First-principles data

When Zn on Al's site next to Zn on Al's site in wurtzite AlN (P63mc) (charge +1, spin 3/2, about Cs symmetry, nucleus: Al with 4 N at 1.87 to 1.91 Å, 1.91 Å from the atom with the most spin, mean of 2 alike, the lower in isotropic coupling's size of 2 such) is calculated with HSE06 hybrid DFT (remark: the isotropic part lacks core polarization), the principal ²⁷Al hyperfine value (smallest in size) is -6.93 MHz, the principal ²⁷Al hyperfine value (middle in size) is -7.96 MHz and the principal ²⁷Al hyperfine value (largest in size) is -8.01 MHz. When the complex formed by a Cl-for-O substitution and a F-for-O substitution in alpha-alumina (R-3c) (charge -1, spin 1/2, about C1 symmetry, nucleus: Al with 5 O at 1.83 to 2.23 Å, 2.44 Å from the atom with the most spin) is calculated with HSE06 hybrid DFT (remark: this charge is never the stable one; the isotropic part lacks core polarization), the principal ²⁷Al hyperfine value (smallest in size) is 770 MHz, the principal ²⁷Al hyperfine value (middle in size) is 771 MHz and the principal ²⁷Al hyperfine value (largest in size) is 854 MHz.